DFT results

## trigonal PdAuSn₂ (space group P3̄m1), (112̄0) slab, 8.3 Å film
MACE-MPA-0 (machine-learned potential) results
surface energy γ: 0.69 J/m2

## SnGeN2 (space group Ima2), (010) surface, 3.9 Å film
DFT (PBE) results
surface energy γ: 1.00 J/m2

## rhombohedral ordered Ga₀.₅Al₁.₅O₃ (space group R3̄), (112̄0) slab, 9.7 Å film
PET-MAD-S 1.6 (machine-learned potential) results
surface energy γ: 1.78 J/m2

## orthorhombic ordered Al₀.₅Ga₀.₅N (space group Pca2₁), (100) slab, 8.2 Å film
PET-OMAD-S (machine-learned potential) results
surface energy γ: 1.95 J/m2

## rhombohedral ordered Ge₂.₅Si₁.₅C (space group R3m), (112̄0) slab, 5.4 Å film
MACE-MPA-0 (machine-learned potential) results
surface energy γ: 0.52 J/m2

## cubic IrAl₃ (space group Pm3̄m), (111) slab, 11.1 Å film
MACE-MPA-0 (machine-learned potential) results
surface energy γ: 0.88 J/m2

## rhombohedral BAlAsSb (space group R3m), (112̄0) slab, 5.8 Å film
PBE+rVV10L results
remark: doubtful: it includes the strain energy of another functional's geometry
surface energy γ: 0.94 J/m2

## trigonal ordered ZnS₀.₅Se₀.₅ (space group P3m1), (112̄0) slab, 9.6 Å film
BLYP+D3 results
remark: doubtful: it includes the strain energy of another functional's geometry
surface energy γ: 0.76 J/m2

## cubic Fe₃Al (space group Fm3̄m), (110) slab, 4.1 Å film
MEAM (force field) results
surface energy γ: 2.08 J/m2

## Pb2CGe (space group R3m), (11-20) surface, 4.0 Å film
r²SCAN+SOC results
remark: doubtful: it includes the strain energy of another functional's geometry
surface energy γ: 0.46 J/m2

## orthorhombic Ca₃GaAl₂Sb (space group Imm2), (100) slab, 6.5 Å film
r²SCAN+D3(BJ)-ATM results
remark: doubtful: it includes the strain energy of another functional's geometry
surface energy γ: 0.88 J/m2

## Ga3AsSb2 (space group P3m1), (11-20) surface, 4.3 Å film
DFT (PBE) results
surface energy γ: 0.35 J/m2

## orthorhombic Ti₂CuAl (space group Pmmm), (110) slab, 4.7 Å film
PET-OMAD-S (machine-learned potential) results
surface energy γ: 1.74 J/m2

## ZnZrO3 (space group R3c), (11-20) surface, 5.3 Å film
DFT-LDA results
remark: doubtful: it includes the strain energy of another functional's geometry
surface energy γ: 1.67 J/m2

## YAuGe (space group P63mc), (11-20) surface, 6.6 Å film
r²SCAN+rVV10 results
remark: doubtful: it includes the strain energy of another functional's geometry
surface energy γ: 1.61 J/m2

## tetragonal SiO₂ (space group I4₁/amd), (100) slab, 7.0 Å film
r2SCAN meta-GGA results
surface energy γ: 1.38 J/m2
experiment: SiO2 (amorphous): mean surface energy 0.26 J/m² (296 K, total surface energy (enthalpy), heat of solution)